D022 NbAl₃ (space group I4/mmm) was studied in WC, where its density of states N(E) averaged over approximately EF ± 0.4 eV equals 0.181 states/eV per atom.
Within GFN1-xTB (tight binding), NbSeS (space group P3m1) (1:1 superlattice) is found to have a volume per atom of 16 Å³/atom.